compound, system, theory, remark, result
amorphous In-Ga-Zn oxide (In:Ga:Zn = 1:2:1), "Zn atom (bonded to 4 O; 3.18 Å from the defect) at an O vacancy (charge +2; the missing O was bonded to 1 In and 2 Ga; nearest metals In at 1.8 Å, Ga at 2.1 Å, Ga at 2.9 Å, Zn at 3.2 Å and Ga at 3.3 Å)", LAK on r2SCAN geometries, such values missed their lab check; a learned potential made the glass, electric quadrupole interaction constant C_Q(⁶⁷Zn) -15.7 MHz
amorphous InGaZnO4 generated with a cooling rate of 270 K/ps, "Zn atom (bonded to 5 O; to 4 O without the defect; 3.70 Å from the defect) at an O vacancy (charge +2; the missing O was bonded to 1 In, 1 Ga and 2 Zn; nearest metals Zn at 1.6 Å, In at 2.3 Å, Zn at 2.3 Å, Ga at 2.7 Å and In at 3.4 Å)", LAK on r2SCAN geometries, such values missed their lab check; a learned potential made the glass, electric quadrupole interaction constant C_Q(⁶⁷Zn) -34.1 MHz
amorphous In-Zn oxide (In:Zn = 1:3), "Zn atom (bonded to 4 O; 3.50 Å from the defect) at an O vacancy holding one H (charge -1; as H on metal; the missing O was bonded to 1 In and 3 Zn; nearest metals Zn at 1.5 Å, Zn at 2.0 Å, Zn at 2.1 Å, In at 2.1 Å and In at 3.5 Å)", r²SCAN, "such values missed their lab check; a learned potential made the glass; it may ionize in a larger cell; metals trap two of the electrons, and in HSE06 such forms are almost never as stable as charge +1", electric quadrupole interaction constant C_Q(⁶⁷Zn) 27.6 MHz; quadrupolar asymmetry parameter η_Q 0.55
amorphous In-Ga-Zn oxide (In:Ga:Zn = 3:1:2), "Zn atom (bonded to 4 O at 1.88 to 2.02 Å), defect-free, quenched sample 5", HSE06 on r2SCAN geometries, "such values missed their lab check; a learned potential made the glass; the sign means little, as η is near 1", electric quadrupole interaction constant C_Q(⁶⁷Zn) 16.4 MHz
amorphous phase of In-Ga-Zn-O with 5:1:3 cation stoichiometry, "Zn atom (bonded to 4 O at 1.91 to 2.06 Å), sample 4, generated by quenching, no defect introduced", HSE06 on r2SCAN geometries, "such values missed their lab check; a learned potential made the glass; the sign means little, as η is near 1", electric quadrupole interaction constant C_Q(⁶⁷Zn) 17.9 MHz
amorphous phase of In-Ga-Zn-O with 1:3:6 cation stoichiometry, "Zn atom (neighbours O at 1.83, 1.85 and 1.91 Å; nearest metal Zn at 3.07 Å; 2.56 Å from the defect) at an O vacancy (charge +2; the missing O was bonded to 1 Ga and 3 Zn; nearest metals Zn at 2.2 Å, Ga at 2.5 Å, Zn at 2.6 Å, Zn at 2.7 Å and Zn at 3.4 Å)", LAK on r2SCAN geometries, such values missed their lab check; a learned potential made the glass, electric quadrupole interaction constant C_Q(⁶⁷Zn) 58.3 MHz; quadrupolar asymmetry parameter η_Q 0.35
amorphous phase of In-Ga-Zn-O with 2:1:3 cation stoichiometry, "Zn atom (bonded to 5 O; 2.91 Å from the defect) at an O vacancy (charge 0; the missing O was bonded to 2 In, 1 Ga and 1 Zn; nearest metals Ga at 1.7 Å, In at 2.1 Å, In at 2.4 Å, Zn at 2.7 Å and Zn at 2.9 Å)", r²SCAN, such values missed their lab check; a learned potential made the glass; it may ionize in a larger cell, electric quadrupole interaction constant C_Q(⁶⁷Zn) 19.9 MHz; quadrupolar asymmetry parameter η_Q 0.58
amorphous Ga-Zn oxide (Ga:Zn = 1:5), "Zn atom (bonded to 5 O; 3.25 Å from the defect) at interstitial H (charge +1; as a hydroxyl; nearest metals Zn at 2.4 Å, Zn at 2.4 Å, Zn at 2.6 Å, Zn at 2.8 Å and Zn at 2.8 Å)", HSE06 on r2SCAN geometries, such values missed their lab check; a learned potential made the glass; includes a lasting rearrangement of the glass, electric quadrupole interaction constant C_Q(⁶⁷Zn) -18.1 MHz
amorphous phase of In-Ga-Zn-O with 1:1:4 cation stoichiometry, "Zn atom (bonded to 5 O; to 4 O without the defect; 2.40 Å from the defect) at an O vacancy holding two H (charge +2; as one H on metal and a hydroxyl; the missing O was bonded to 4 Zn; nearest metals Zn at 2.0 Å, Zn at 2.3 Å, Zn at 2.3 Å, Zn at 2.3 Å and Zn at 3.5 Å)", r²SCAN, such values missed their lab check; a learned potential made the glass, electric quadrupole interaction constant C_Q(⁶⁷Zn) 27.0 MHz; quadrupolar asymmetry parameter η_Q 0.63
amorphous In-Ga-Zn oxide (In:Ga:Zn = 5:1:6), "Zn atom (bonded to 4 O at 1.97 to 2.06 Å), defect-free, quenched sample 1", HSE06 on r2SCAN geometries, such values missed their lab check; a learned potential made the glass, electric quadrupole interaction constant C_Q(⁶⁷Zn) 32.5 MHz
amorphous In-Zn oxide (In:Zn = 2:1), "Zn atom (bonded to 4 O; 3.62 Å from the defect) at interstitial H (charge +1; as a hydroxyl; nearest metals In at 2.4 Å, In at 2.7 Å, In at 2.8 Å, In at 2.9 Å and In at 3.3 Å)", LAK on r2SCAN geometries, such values missed their lab check; a learned potential made the glass, electric quadrupole interaction constant C_Q(⁶⁷Zn) 21.2 MHz
amorphous phase of In-Ga-Zn-O with 2:1:2 cation stoichiometry, "Zn atom (bonded to 4 O; 3.40 Å from the defect) at an O vacancy holding one H (charge +1; as H on metal; the missing O was bonded to 3 In and 1 Zn; nearest metals Zn at 1.8 Å, In at 2.2 Å, In at 2.4 Å, In at 2.6 Å and In at 3.2 Å)", LAK on r2SCAN geometries, such values missed their lab check; a learned potential made the glass, electric quadrupole interaction constant C_Q(⁶⁷Zn) 38.8 MHz
amorphous phase of In-Ga-Zn-O with 1:1:2 cation stoichiometry, "Zn atom (bonded to 4 O at 1.94 to 2.02 Å) (the lower in coupling of 2 such), sample 1, generated by quenching, no defect introduced", r²SCAN, such values missed their lab check; a learned potential made the glass, electric quadrupole interaction constant C_Q(⁶⁷Zn) -10.7 MHz; quadrupolar asymmetry parameter η_Q 0.74
amorphous phase of In-Ga-Zn-O with 4:2:3 cation stoichiometry, "Zn atom (bonded to 3 O and 1 H; to 4 O without the defect; 1.71 Å from the defect) at an O vacancy holding one H (charge +1; as H on metal; the missing O was bonded to 1 In, 1 Ga and 2 Zn; nearest metals Zn at 1.8 Å, Zn at 2.1 Å, In at 2.5 Å, Ga at 2.9 Å and Zn at 3.4 Å)", r²SCAN, such values missed their lab check; a learned potential made the glass, electric quadrupole interaction constant C_Q(⁶⁷Zn) 28.3 MHz; quadrupolar asymmetry parameter η_Q 0.27
amorphous In-Zn oxide (In:Zn = 1:1), "Zn atom (neighbours O at 1.95, 1.99 and 2.05 Å; H at 1.64 Å; nearest metal In at 2.87 Å; 1.64 Å from the defect) at interstitial H (charge -1; as H on metal; nearest metals Zn at 1.6 Å, In at 2.1 Å, In at 2.3 Å, Zn at 2.6 Å and Zn at 3.1 Å)", LAK on r2SCAN geometries, such values missed their lab check; a learned potential made the glass; usually not the lowest form at this charge; includes a lasting rearrangement of the glass, electric quadrupole interaction constant C_Q(⁶⁷Zn) 18.1 MHz; quadrupolar asymmetry parameter η_Q 0.76
amorphous Ga-Zn-O with Ga:Zn = 1:2, "Zn atom (bonded to 4 O; 2.53 Å from the defect) at an O vacancy holding two H (charge +2; as one H on metal and a hydroxyl; the missing O was bonded to 2 Ga and 1 Zn; nearest metals Ga at 1.8 Å, Ga at 1.9 Å, Zn at 2.3 Å, Zn at 2.7 Å and Zn at 3.6 Å)", LAK on r2SCAN geometries, such values missed their lab check; a learned potential made the glass, electric quadrupole interaction constant C_Q(⁶⁷Zn) 20.3 MHz